1. D011 nickel trialuminide: RPBE (remark: on (011)) PZC (RPBE) -0.41 V, double-layer capacitance (RPBE) 21.2 μF/cm²
2. hexagonal thallium bismuth sulfide (space group P6_3/mmc): r²SCAN density ρ 7.27 g/cc, energy above the lowest-energy combination of other phases -18 meV atom⁻¹, crystal binding energy relative to isolated atoms 3.06 eV per atom
3. Li2MnW3O12 (space group P2/c): r2SCAN+U density ρ 7.13 g/cc, energy above the lowest-energy combination of other phases 27 meV atom⁻¹
4. tetragonal SnIrTi2 (space group I4/mmm): PBEsol shear modulus μ 60 GPa, elastic modulus 157 GPa